compound & symmetry & functional & E$_{form}$ [eV per atom] \\
\hline
Sr$_6$Mg$_2$P & P2$_1$/c & r2SCAN & -0.32 \\
C18H15N3O4 & P-1 & r2SCAN+rVV10 & -0.17 \\
La$_3$ScIn$_2$ & Cmmm & r2SCAN & -0.42 \\
NiPd$_3$S$_4$ & P4$_2$/m & r2SCAN & -0.48 \\